{"compound": "GeH4", "space_group": "P212121", "method": "r²SCANh", "computed smallest direct gap [eV]": 7.141}
{"compound": "In2Al4As5Sb", "space_group": "P3m1", "method": "HSE06", "computed smallest direct gap [eV]": 1.145, "hole mass (harmonic mean over directions) [m_e]": 0.262}